IrSn2 (space group Fm-3m), Pd substituting for Sn, 1 in 16 by LDA -> D(E) averaged from about 0.4 eV below to about 0.4 eV above EF 0.478 states/eV per atom
Au₈Cu₂Mn, (110) film, about 8 Å thick (on the ordered crystal's own axes), with Pd for the outermost Au by r2SCAN (remark: doubtful: the result may have an error that comes from the set-up or the analysis) -> largest local magnetic moment (spin contribution) 4.350 Bohr magnetons
Ba₂Bi₃O₈Sb (space group Cm) by HSE06+D3(BJ) -> calculated VBM–CBM gap 3.7 eV
BaCaN4 (space group C2), neutral Ca-on-Ba antisite, 24-atom cell, from the pure elements by r2SCAN -> ΔEf 0.3 eV
N₆TiZr₅ (space group P-3m1), neutral nitrogen vacancy (V_N) (site 1 of 3), 36-atom cell by mBEEF -> D(E) averaged from about 0.4 eV below to about 0.4 eV above EF 0.357 states/eV per atom
WMo3S4Te4 (space group P-6m2), neutral Mo vacancy (next to 6 Te), 48-atom cell, from the pure elements by rVV10 (remark: doubtful) -> ΔEf 2.2 eV
In9GaSn2 (space group P4/mmm), neutral In-on-Sn antisite, 24-atom cell by HISS -> D(E) averaged from about 0.4 eV below to about 0.4 eV above EF 0.419 states/eV per atom
β-ferrous sulfate by r2SCAN+rVV10 -> largest local magnetic moment (spin contribution) 3.526 Bohr magnetons; vs measured: FeSO4 (CrVO4 type, Cmcm): ordered moment 4.1 μB (for Fe)
ZrNiGa (space group P-62m), Y substituting for Zr, 1 in 9 by HSE06 -> substitution energy 0.1 eV
MoSi2-type AlAu₂(100) surface (space group I4/mmm), 6.7 Å film by HSE06 -> vacuum work function 4.3 eV
CuSeY₂ (space group R-3m), neutral antisite copper on the yttrium sublattice (Cu_Y), 28-atom cell, from the pure elements by HSE06 (remark: doubtful: it includes the strain energy of another functional's geometry) -> ΔEf 2.1 eV
Bi₂PbS₄ (space group R-3m) by rVV10 -> ΔEf -0.6 eV/atom